Computed values

crystal  space group  system  theory  result
CaAg2SnS4  I-42m  holes  HSE06 with spin–orbit coupling  600 K Seebeck coefficient when doped to 1e+18 carriers per cubic centimeter 734 μV K⁻¹; 600 K Seebeck coefficient when doped to 1e+19 carriers per cubic centimeter 536 μV K⁻¹; 600 K Seebeck coefficient when doped to 1e+20 carriers per cubic centimeter 342 μV K⁻¹; 600 K Seebeck coefficient when doped to 1e+21 carriers per cubic centimeter 167 μV K⁻¹
NiMnSe2  P-3m1  calculated at 300 K  DFT (r2SCAN)  grain-interior phonon thermal conductivity parallel to a at 100 nm grain size 3.1 W m-1 K-1; b-axis κ_ph within one 100 nm crystallite 3.1 W m-1 K-1; grain-interior phonon thermal conductivity parallel to c at 100 nm grain size 3.4 W m-1 K-1
Zn2InAsO6  C2/c  n-type conduction  HSE06 with spin–orbit coupling  peak relaxation-time-normalized power factor at 300 K 2.1 ×10¹⁰ W/(m K² s); peak relaxation-time-normalized power factor at 600 K 5.8 ×10¹⁰ W/(m K² s); peak relaxation-time-normalized power factor at 900 K 11 ×10¹⁰ W/(m K² s)
normal spinel Mg2TiO4  Fd-3m  p-type transport  r2SCAN with spin–orbit coupling  900 K Seebeck coefficient when doped to 1e+18 carriers per cubic centimeter 928 μV K⁻¹; 900 K Seebeck coefficient when doped to 1e+19 carriers per cubic centimeter 730 μV K⁻¹; 900 K Seebeck coefficient when doped to 1e+20 carriers per cubic centimeter 532 μV K⁻¹; 900 K Seebeck coefficient when doped to 1e+21 carriers per cubic centimeter 334 μV K⁻¹
orthorhombic Ca2Ge  -  -  HSE06 with spin–orbit coupling  intrinsic electrical conductivity in the a direction divided by the relaxation time at 600 K 0.0046 ×10¹⁸ per Ω m s; intrinsic electrical conductivity in the a direction divided by the relaxation time at 900 K 0.091 ×10¹⁸ per Ω m s; σ_bb/τ at zero doping and T = 600 K 0.0045 ×10¹⁸ per Ω m s; σ_bb/τ at zero doping and T = 900 K 0.086 ×10¹⁸ per Ω m s; conductivity-to-relaxation-time ratio (undoped, c direction, 600 K) 0.0016 ×10¹⁸ per Ω m s; conductivity-to-relaxation-time ratio (undoped, c direction, 900 K) 0.040 ×10¹⁸ per Ω m s
Cd4TeSe3  P-43m  -  r2SCAN+rVV10  mass-specific isochoric heat capacity at 298 K 0.237 J/(g K)
Sr2AuN  R-3m  -  DFT (r2SCAN)  rms vibrational amplitude of strontium along a single axis at T = 0 K 0.043 Å; rms vibrational amplitude of gold along a single axis at T = 0 K 0.052 Å; rms vibrational amplitude of nitrogen along a single axis at T = 0 K 0.066 Å
Y2AsS  R-3m  -  DFT (r2SCAN)  transition temperature T_c calculated with μ* set to 0.10 0.14 K; transition temperature T_c calculated with μ* set to 0.16 0.00 K
Mg4IrCu  I422  -  PBEsol with spin–orbit coupling  ρ_a(300 K) 21 μΩ-cm; ρ (I ∥ c) at 300 K 20 μΩ-cm
Sc2TiO5  Cmcm  p-type transport  HSE06 with spin–orbit coupling  300 K Seebeck coefficient when doped to 1e+18 carriers per cubic centimeter 615 μV K⁻¹; 300 K Seebeck coefficient when doped to 1e+19 carriers per cubic centimeter 417 μV K⁻¹; 300 K Seebeck coefficient when doped to 1e+20 carriers per cubic centimeter 227 μV K⁻¹; 300 K Seebeck coefficient when doped to 1e+21 carriers per cubic centimeter 87 μV K⁻¹
Ca2MnWO6  R3  at 300 K  r2SCAN+U  third-order force as a percentage of the second-order force for classical thermal displacements 16; four-phonon share of heat-carrying phonon scattering in per cent 5; wave-like tunneling share of κ_L in percent 11
InAsTe3  P21/m  -  HSE06 with spin–orbit coupling  electrical conductivity per relaxation time σ/τ of the undoped material in its most conductive direction at 300 K 0.59 ×10¹⁸ per Ω m s; electrical conductivity per relaxation time σ/τ of the undoped material in its most conductive direction at 600 K 3.9 ×10¹⁸ per Ω m s; electrical conductivity per relaxation time σ/τ of the undoped material in its most conductive direction at 900 K 9.8 ×10¹⁸ per Ω m s; second-highest principal conductivity over scattering time at 300 K without doping 0.45 ×10¹⁸ per Ω m s; second-highest principal conductivity over scattering time at 600 K without doping 2.6 ×10¹⁸ per Ω m s; second-highest principal conductivity over scattering time at 900 K without doping 6.3 ×10¹⁸ per Ω m s